tetragonal AcOCl in P4/nmm, #129 was studied in r2SCAN, where its D_calc equals 7.15 g/cm3, its decomposition energy (negative if stable) equals -233 meV/atom and its E_coh per atom equals 6.06 eV atom⁻¹. In the lab, AcOCl (P4/nmm) shows a density of 7.23 g/cm³ (PbFCl type, X-ray density from lattice constants, X-ray diffraction).

Within r2SCAN, cubic CaHo6Se8 in Fm-3m, #225 (remark: 4f moments left out) is found to have a total magnetic moment per atom of 0.00 μB/atom.

SrTiGeO5 in P21/c was studied in strained cells' stresses (r2SCAN), where its longitudinal modulus M passed to AMSET equals 178 GPa.

Within r2SCAN, intrinsic part, bands filled at 300 K, Mo2GaC MAX phase in P63/mmc, #194 is found to have a r2SCAN spin Hall conductivity with spin polarization parallel to the spin current of 32 ħ/e S/cm and a spin Hall conductivity (r2SCAN) of -196 ħ/e S/cm.

Ti6ON2 in P-31m was studied in r2SCAN, where its D_calc equals 4.99 g/cm3, its decomposition energy (negative if stable) equals 15 meV/atom, its E_coh per atom equals 6.12 eV atom⁻¹ and its density of states at the Fermi energy equals 0.67 per eV per atom.

The (11-1) surface of CuAlTeSe in Cc was studied in r2SCAN+rVV10, where its E_surf equals 0.58 J/m2.

tetragonal MgHg3S4 in I-42m, #121 (temperature: 900, bands: hse06, carriers: holes, doping: 19) was studied in derived from AMSET without the carriers' screening of phonons (r2SCAN's bands fitted to HSE06's, with spin-orbit coupling), and from the phonons' Boltzmann equation (r2SCAN+rVV10), where its ZT_max (p-type, T = 900 K, κph scaled from 300 K) equals 2.19.

tetragonal AgCuHgSnTe4 in I-4, #82 was studied in HSE06 (remark: without spin-orbit coupling), where its computed bandgap energy equals 0.26 eV.

Within r2SCAN, for the best-conducting or the mean polarisation, Hf5TaFe6 in Cmmm (remark: above a zero of ε1 at 0.87 eV that is too damped to count) is found to have a lowest plasmon energy for the electric field along the most conductive direction or averaged over directions of 19.95 eV.

trirutile NiSb2O6 was studied in r2SCAN, where its modulus of rigidity equals 102 GPa and its elastic modulus equals 263 GPa.

Within r2SCAN, the (331) surface of Li2RhGa in F-43m is found to have an E_surf of 1.07 J/m2.

Within AMSET without the carriers' screening of phonons (r2SCAN's bands fitted to HSE06's, with spin-orbit coupling), trigonal Bi2Mg4O9 in P-3c1, #165 is found to have a relative contribution of polar optical phonons to electron scattering in the pure crystal at 900 K of 99 %, an AMSET peak σS² along the most favourable axis divided by σS² along the least favourable axis at equal n-type doping and 900 K of 1.1, an n-type PF_max at 900 K (AMSET, best axis) of 2.9 μW/(cm K²), an AMSET n-type conductivity at 900 K for n = 10¹⁹ cm⁻³ of 20 S/cm and an electron drift mobility μ computed using AMSET at a carrier density of 10¹⁹ cm⁻³ and 900 K of 12 cm²/(V s).

Within HSE06, monoclinic Ga2Al4O9 in C2/m, #12 is found to have a computed bandgap energy of 5.55 eV.

Within r2SCAN+rVV10, tetragonal Cs3Sn2I7 in I4/mmm, #139 is found to have a vertical energy gap from the conduction band edge to the next band up of 0.04 eV, a closest approach in energy of the top valence band to the next lower band around the VBM of 0.27 eV, a minimum eigenvalue of the hole effective-mass tensor of 0.09 m0, a depth of the highest opposite-spin valence state below the valence band maximum of 0.00 eV and an energy separation between the highest and second-highest valence bands at the VBM k-point of 0.29 eV.

tetragonal Ta5Si3 was studied in r2SCAN+rVV10, where its formation energy equals -0.63 eV atom⁻¹. As measured, it has a formation enthalpy of -76 kcal/mol, or -0.412 eV/atom (298 K).

Cd2GeTe4 in I-4 was studied in r2SCAN+rVV10, where its D_calc equals 5.84 g/cm3, its decomposition energy (negative if stable) equals 5 meV/atom and its E_coh per atom equals 2.70 eV atom⁻¹.

Zn2SiS4 in I-42m was studied in HSE06, where its HSE06 BTE lattice thermal conductivity κL in the best-conducting direction at 300 K equals 16.43 W/mK.

orthorhombic TlCrO3 in Pnma, #62 was studied in r2SCAN+U+rVV10, where its total magnetic moment per atom equals 0.00 μB/atom.

Within r2SCAN+rVV10, monoclinic Mg2HgTe3 in Cc, #9 is found to have a phonon thermal conductivity κph in the direction where it is highest, from the Boltzmann equation with r2SCAN at 300 K of 1.27 W/mK.

Within BSE on r2SCAN, tetragonal Be2SeS in P-4m2, #115 is found to have a X-ray linear dichroism (XLD) at the beryllium K edge of 1.08 Mb and a BSE depth of the lowest-energy Be K-edge XAS peak below the CBM of -0.2 eV.

rhombohedral CuNi3O6 in R3, #146 was studied in r2SCAN, where its modulus of rigidity equals 82 GPa and its elastic modulus equals 220 GPa.

Within r2SCAN, trigonal LuSnSbO6 in P312, #149 is found to have a κL along a at 300 K (BTE, r2SCAN) of 15.34 W/mK, a lattice thermal conductivity along the b axis at 300 K (BTE, r2SCAN) of 15.34 W/mK, a κL along c at 300 K (r2SCAN-BTE) of 12.83 W/mK, a phonon MFP at 50% of cumulative κL at 300 K from the Boltzmann transport equation with r2SCAN of 77.6 nm, a mean κ_lat at 300 K with no phonon–isotope scattering (r2SCAN phonon BTE) of 14.63 W/mK and a proportion of heat-carrying phonon scattering due to four-phonon interactions in an r2SCAN BTE calculation at 300 K of 3.4 %.

Within r2SCAN, a (001)-oriented tetragonal Zr2As3Se surface in P4mm, #99 is found to have an E_surf of 0.59 J/m2.

Within r2SCAN, a (100)-oriented monoclinic InGa2AlO6 surface in C2/c, #15 is found to have an E_surf of 1.24 J/m2.